1. orthorhombic ordered In0.25Ga0.75P0.25Sb0.5As0.25 (Pmm2), -1% uniaxial strain along [001]: DFT (r2SCAN) volume 26.4 Å³ per atom
2. Cd3ZnS2Te2 (R3m): Stillinger-Weber (force field) volume 27.8 Å³ per atom